r²SCAN+rVV10 run on Tl2HfO3 (P-3) finished: enthalpy of formation = -2.24 eV atom⁻¹
DFT-r2SCAN run on ThAgAsO (I4/mmm) finished: magnetic moment per atom = 0.00 μ_B/atom